DFT results

When the O_H defect in ordered Sr₀.₅Ca₀.₅H₂ (No. 123) (doped with 12.5% oxygen) is calculated with GGA-PBEsol, the lattice constant a is 3.966 Å, the lattice constant c is 5.573 Å, the mean distance from the doped site to its 10 nearest neighbours is 2.624 Å and the change in volume per atom is 0.578 %.